DFT results

Calculations on the reaction Co(acac)3* → Co(CH3C(O)CHC(CH2)O)(acac)2* + H* on Co/Si-terminated CoSi(100) precovered with 2.6 CH3 per nm² (1.56 nm² cell, acac: acetylacetonate) with optB88-vdW//rev-vdW-DF2 (remark: the same calculation in rev-vdW-DF2 missed its lab check on clean surfaces' barriers) yield an activation energy (Ea) relative to the adsorbed reactant state of 0.77 eV and a change in transition-state energy from the clean surface, with both energies relative to the gas of 0.18 eV.